DFT results

1. 3C-SiC (F-43m) with In on 6.25% of the Si sites (3.0×10²¹ cm⁻³), periodic array of neutral dopants, at the undoped r2SCAN lattice: r²SCAN (remark: not checked against measurements) Δ(E_VBM − EF) on switching on spin-orbit coupling for the pristine host in the rigid-band approximation (RBA) at the same p-type carrier density 0.005 eV
2. 4H-SiC (P63mc), Zn on C's site, 4H polytype, hexagonal (h) C site, neutral, 2 unpaired electrons, averaged over directions: HSE06 (partly with r²SCAN force constants) + T-matrix and Boltzmann transport (remark: the same calculation in r2SCAN missed its lab check; leaves out scattering by the defect's spin or reorientation; may not be converged in the phonon mesh; from a small supercell, whose images affect the defect strongly) defect concentration for a 10% reduction in lattice thermal conductivity at 300 K 9.7e+17 cm^-3, defect concentration for a 50% reduction in lattice thermal conductivity at 300 K 2.3e+19 cm^-3
3. baddeleyite-type hafnium oxide, nitrogen substituting for oxygen paired with a lithium interstitial defect (N_O–Li_i), most stable geometry for each charge state: r²SCAN (remark: the pair may not be bound; not checked against measurements) lowest principal value of the defect elastic dipole, q = +2, Fermi energy at the valence-band maximum (expansion positive) 2.5 eV, elastic dipole tensor, middle principal component, q = +2, EF at VBM, positive if the defect expands the lattice 11.2 eV, most positive principal value of the elastic dipole tensor for charge state +2, Fermi level pinned at the VBM (positive for an expansive defect) 12.0 eV
4. a-Si3N4 with 4.3 NH2/nm² and 4.3 NH/nm², chlorotrimethylsilane adsorbed, A = 1.16 nm² per cell: transition-state theory on rev-vdW-DF2//r²SCAN+rVV10 (remark: not checked against measurements; one patch of a glass that a learned potential made; the slab has a lower form) Arrhenius activation energy for molecular desorption (250 °C) 0.41 eV, lg(k_des/s⁻¹), molecular desorption, T = 150 °C 11.2, lg(k_des/s⁻¹), molecular desorption, T = 250 °C 12.2, lg(k_des/s⁻¹), molecular desorption, T = 350 °C 12.8
5. low quartz (silica), nitrogen substituting for oxygen paired with a copper interstitial defect (N_O–Cu_i), charge 0, atom: Cu with 1 N at 1.84 Å and 1 O at 1.91 Å, part of the defect: PBEsol ΔSCF on r²SCAN geometries (remark: such values missed their lab check, which had only other elements) Cu 2p core-level shift with respect to the copper interstitial in the +1 charge state -1.19 eV
6. a-InZnO (In:Zn = 5:1), In atom (bonded to 5 O and 1 H; to 6 O without the defect; 2.31 Å from the defect) at an O vacancy holding one H (charge +1; as H on metal; the missing O was bonded to 3 In and 1 Zn; nearest metals In at 2.0 Å, Zn at 2.5 Å, In at 2.6 Å, In at 2.8 Å and In at 3.0 Å): r²SCAN (remark: such values missed their lab check, which had only other elements; a learned potential made the glass; the sign means little, as η is near 1) C_Q(¹¹⁵In) 154 MHz, ηQ 0.98
7. a-GaZnO (Ga:Zn = 1:1), O atom (bonded to 3 Ga; 3.17 Å from the defect) at interstitial H (charge -1; as a hydroxyl; nearest metals Ga at 2.4 Å, Zn at 2.4 Å, Ga at 2.7 Å, Ga at 2.8 Å and Ga at 2.8 Å): r²SCAN (remark: not checked against measurements; a learned potential made the glass; metals trap two of the electrons, and in HSE06 such forms are almost never as stable as charge +1; includes a lasting rearrangement of the glass; without the cell's charged background, about 0.2 eV higher per unit of positive charge; with the core hole its sign may differ) initial-state chemical shift of the O 1s binding energy from its mean in the defect-free film 0.61 eV, O 1s binding energy shift without final-state effects, relative to the same atom in the absence of the defect -0.05 eV
8. Si46N32C26H28 model of a-SiCN:H at 21 at% H, reaction Si-N + H2O → Si-OH + H-N of one molecule with one Si-N bond, one representative scissile bond of 1.81 Å making angles of 113° and 121° at N, first shells: 3 N and 1 C around the attacked Si, 3 Si around the leaving N: r²SCAN on r²SCAN+rVV10 geometries (remark: not checked against measurements; the glass is a bond-switching model; other bonds change too; this glass's gap and easiest reactions may be those of defects) pre-reaction complex (PRC) formation energy from the free gas molecule and the empty glass host -0.18 eV
9. diamond cubic Si (Fd-3m), C on Si's site next to Sn on Si's site, charge 0, atom: Sn with 1 C at 2.28 Å and 3 Si at 2.57 Å, part of the defect: PBEsol ΔSCF on r²SCAN geometries (remark: such values missed their lab check, which had only other elements; one k-point can split like atoms by about 0.3 eV) Sn 3d core-level binding energy shift relative to substitutional Sn on the Si site in charge state 0 0.37 eV
10. SiH2 adsorbed on Si-terminated Mo3Si(110): rev-vdW-DF2 (remark: this method missed its lab check) energy of formation from SiH4(g) and H2(g) -1.00 eV
11. gaseous Mo(CO)5(PMe3)⁻, doublet, anion of: pentacarbonyl(trimethylphosphine)molybdenum: ωB97X-D3(BJ) (remark: more diffuse functions might bind the anion more; the ion is at best metastable) shortest center-to-ligand Mo-C distance 1.984 angstrom, longest center-to-ligand Mo–C distance 2.033 angstrom, Mo–P distance 2.570 angstrom, min ∠C-Mo-C 90 °, largest carbon–molybdenum–carbon bond angle 177 °, smallest C–Mo–P valence angle 87 °
12. polar Pca2₁ phase of HfO2 with 6.25 cat.% In and 6.25 cat.% Nb, fully relaxed, single Hf28In2Nb2O64 SQS: r²SCAN+rVV10 (remark: not checked against measurements) bulk modulus (Voigt–Reuss–Hill average) 219 GPa, Hill-averaged shear modulus 116 GPa
13. interstitial fluorine at the (114)/[1-10] symmetric tilt boundary in MoSi2 (C11b structure), solute concentration at the boundary of 1 atom/0.81 nm²: RPBE (remark: not checked against measurements; the fracture surfaces are metastable) solute-induced change in the work of separation per solute atom in the Rice-Wang model, lowest-energy site on either fracture surface (negative = embrittling) -3.67 eV
14. an isolated pair of neutral Be and Ar atoms, lowest electronic state found, head-on collision, by centre-of-mass energy: scalar-relativistic PBE0 (remark: not checked against measurements) distance of closest approach at 1000 eV 0.2715 angstrom, distance of closest approach at 3000 eV 0.1473 angstrom
15. gas-phase dissociative ionization e⁻ + NiMe → Ni + CH3⁺ + 2 e⁻: B2GP-PLYP-D3(BJ)//ωB97X-D3(BJ) (remark: not checked against measurements; the double hybrid and the other functionals disagree; spin-contaminated) thermodynamic threshold energy at 0 K 11.41 eV
16. Cl replacing Si at the coincidence heterointerface of the tetragonal polymorph of MoSi2, (110) face, and the Ta-terminated (0001) face of WC-prototype TaN, one solute atom per 0.71 nm², with TaN strained 2.8% and 2.5% to fit a 4:9 surface-cell match at 0.1° rotation: RPBE (remark: the same calculation in r2SCAN missed its lab check; an idealized interface, with no sites tried inside the TaN; the conductor would break within itself first) solute-induced change in the work of separation per solute atom in the Rice-Wang model, solute on the MoSi2 side after fracture (negative = embrittling) -3.58 eV